Formula, System, Method, Remark, Result
"CH₂F₂ adsorbed on silanol-terminated α-cristobalite SiO₂(101), 4.9 single (non-geminal) silanols per nm²", associative (non-dissociative) adsorption at 0.61 nm⁻², r2SCAN+rVV10, -, surface distortion energy 0.05 eV; adsorbate deformation energy 0.01 eV; interaction energy of the deformed adsorbate and surface -0.42 eV; change in nonlocal dispersion energy on adsorption -0.14 eV; change in zero-point energy upon adsorption 0.03 eV; highest-frequency harmonic mode of the adsorbate 3143 cm^-1
"Hf(OEt)4 adsorbed on Si(100)-(2×1), with one H on each dimer atom", "coverage 0.42 per nm², intact", r2SCAN+rVV10, -, surface distortion energy 0.02 eV; adsorbate deformation energy 0.05 eV; interaction energy of the deformed adsorbate and surface -0.72 eV; change in nonlocal dispersion energy on adsorption -0.53 eV
"atomic O adsorbed on GaAs(100)-(2×2), ending in As-S pairs", at an adsorbate coverage of 0.78 per square nanometre, r2SCAN+rVV10, a bond of the surface opens, surface distortion energy 0.91 eV; interaction energy of the deformed adsorbate and surface -5.89 eV; change in nonlocal dispersion energy on adsorption -0.06 eV; change in zero-point energy upon adsorption 0.08 eV; highest-frequency harmonic mode of the adsorbate 801 cm^-1
clean Si-Co-Si trilayer-terminated CoSi₂(111) with adsorbed TiCl₄, associative (non-dissociative) adsorption at 0.91 nm⁻², r2SCAN+rVV10, "at best metastable, as a reacted form is lower in r2SCAN+rVV10", surface distortion energy 0.25 eV; adsorbate deformation energy 2.69 eV; interaction energy of the deformed adsorbate and surface -4.11 eV; change in nonlocal dispersion energy on adsorption -0.58 eV; change in zero-point energy upon adsorption 0.01 eV; highest-frequency harmonic mode of the adsorbate 447 cm^-1